Crystal, Symmetry, Functional, Remark, Result
Cr3O8, Pnnm, HSE, -, calculated band gap 1.54 eV
C8H12FNO4S, P-1, r²SCAN+rVV10, -, electron density of states mass 9.5 m_e; effective density of conduction states at 300 K 7.3e+20 per cm³; distance to the next conduction band 0.12 eV; hole mass 7.5 m_e; hole density of states mass 7.5 m_e; effective density of valence states at 300 K 5.2e+20 per cm³
C4H14F5N2Sc, Ibam, r²SCAN+rVV10, -, quadrupole coupling size (Sc) 17.8 MHz; highest NQR line (Sc) 3.82 MHz
Sr3PtAu2, Cmmm, r²SCAN, -, width of hyperbolic range 0.00 eV; mean interband ε2 from 800 to 2500 nm 4.7
N5Sc4Zr, Immm, r²SCAN, -, mean Bader basin volume (Sc) 8.8 Å³; mean Bader basin volume (Zr) 10.9 Å³; mean Bader basin volume (N) 13.8 Å³
F6TcTl2, P-3m1, r²SCAN, -, calculated band gap 2.76 eV
CuF8Li2Ru, Cmmm, r²SCAN, -, mean electron mass 26.00 m_e
AgYZn4, F-43m, r²SCAN, -, interband ε2 (0.5 eV) 73; interband ε2 (0.75 eV) 32; interband ε2 (1 eV) 18; interband ε2 (1.25 eV) 29; interband ε2 (1.5 eV) 40; interband ε2 (2 eV) 23
C4H10Cl4HfSe2, P21, r²SCAN+rVV10 shifted to the HSE06 gap, -, refractive index at 589 nm (at 30° from c) 1.83; refractive index at 589 nm (along b) 1.83; refractive index at 589 nm (at 56° from a) 1.88
RuSn2Th6, P-62m, r²SCAN, -, states at Fermi level with spin-orbit coupling 0.84 per eV per atom
monoclinic terbium oxyhydroxide, -, HSE, 4f levels left out, calculated band gap 5.61 eV
L12 Ir3U, -, r²SCAN, -, "sizes of spin moments (with spin-orbit coupling, U) 0.42 μB; net spin moment (with spin-orbit coupling) 0.27 μB per formula unit"
Ca[B(OH)4]2·2H2O, P2/c, r²SCAN+rVV10, -, elastic constant (C46) -6.4 GPa
Ba4Ni, Fdd2, r²SCAN, -, nearest neighbours (Ba–Ni) 3.02 Å
CeZnF6, R-3, r²SCAN, -, distance to the next conduction band 0.20 eV; hole mass 3.2 m_e; hole density of states mass 15 m_e; effective density of valence states at 300 K 1.4e+21 per cm³; distance to the next valence band 0.00 eV
NaNp3Rb2S8, Pc, HSE, -, calculated band gap 1.55 eV
O5PdSrV, P-1, r²SCAN, -, "electrons per atom (filled shells, Pd 4d) 8.2; band centre from the valence band top (filled shells, Pd 4d) -2.81 eV; electrons per atom (filled shells, V 3d) 3.0; band centre from the valence band top (filled shells, V 3d) -4.15 eV; electrons per atom (filled shells, O 2p) 4.9; band centre from the valence band top (filled shells, O 2p) -3.26 eV"
Ho5S7, C2/m, r²SCAN, -, states at the Fermi level per eV per atom of its element (Ho 5d) 0.22; states at the Fermi level per eV per atom of its element (S 3p) 0.020
Ag5InSc6, Cmmm, r²SCAN, -, unscreened plasma energy of free electrons 3.71 eV; least unscreened plasma energy over polarisations 3.58 eV; lowest plasmon 11.30 eV; plasmonic quality −ε1/ε2 at 633 nm 0.08; sunlight absorbed by an opaque piece 45 %; daylight through a 10 nm film 43 %
Pd5Ag4Zn, P4/mmm, r²SCAN, -, "electrons per atom (filled shells, Pd 4d) 9.5; band centre from the Fermi level (filled shells, Pd 4d) -2.19 eV; electrons per atom (filled shells, Ag 4d) 9.8; band centre from the Fermi level (filled shells, Ag 4d) -4.27 eV; electrons per atom (filled shells, Zn 3d) 10; band centre from the Fermi level (filled shells, Zn 3d) -7.17 eV"
AgAsIn2Te2, I-4m2, r²SCAN+rVV10, -, distance to the next valence band 0.00 eV
Cl6GeK2Mn, P-1, r²SCAN+U+rVV10, -, electron density of states mass 1.2 m_e; effective density of conduction states at 300 K 3.4e+19 per cm³; distance to the next conduction band of its spin 0.29 eV; hole mass 1.5 m_e; hole density of states mass 1.9 m_e; effective density of valence states at 300 K 6.7e+19 per cm³
CuErS2, Pnma, r²SCAN, -, field gradient Vzz (Cu) -3.09 ×10²¹ V/m²; field gradient's asymmetry (Cu) 0.08; quadrupole coupling size (Cu) 16.4 MHz; highest NQR line (Cu) 8.22 MHz
Ba3Tc2O7, I4/mmm, r²SCAN, -, field gradient Vzz (Tc) -3.12 ×10²¹ V/m²; field gradient's asymmetry (Tc) 0.00; quadrupole coupling size (Tc) 9.73 MHz; highest NQR line (Tc) 1.62 MHz